DFT results

Task: estimate the TASK result for a 2D slab of HgCa2Br6 (C2/m, monoclinic) (3-layer).
Answer: ionization energy 7.65 eV

Task: estimate the HSE06 result for the Pb2CaTe3 (010) surface (Immm, orthorhombic) (16.0 Å thick).
Answer: ionization energy 4.81 eV